Computed values

Compound & Symmetry & Case & Method & Result \\
\hline
VW$_{8}$Mo$_{4}$ & R$\bar{3}$m & - & hybrid DFT (HSE06) & density of states within about 0.4 eV of the Fermi level 0.350 states/eV per atom \\
La$_{6}$Ag$_{5}$Al(010) slab & Cmmm & 8.0 Å thick film & hybrid DFT (HSE06) & density of states within about 0.2 eV of the Fermi level 0.760 states/eV per atom \\